Computed values

## chlorinated monoclinic HfO2(-111), with 2.3 terminal Cl and 6.9 bridging Cl per nm², reaction Cl* + Hf(MeCp)2Me(OMe) → OMe* + Hf(MeCp)2MeCl (Hf(MeCp)2Me(OMe) = methoxo(methyl)bis(methylcyclopentadienyl)hafnium), 1.31 nm² cell, gas at 10 Pa
transition-state theory on r²SCAN+rVV10 results
remark: this method missed its lab check on sticking probabilities; includes the strain of a crowded layer; with estimated vibrations
log10 of the net rate per site in s⁻¹ at 150 °C, ignoring competing reactions: -19.6
log10 of the net rate per site in s⁻¹ at 250 °C, ignoring competing reactions: -16.6
log10 of the net rate per site in s⁻¹ at 350 °C, ignoring competing reactions: -14.6
log10 of the net rate per site in s⁻¹ at 450 °C, ignoring competing reactions: -13.2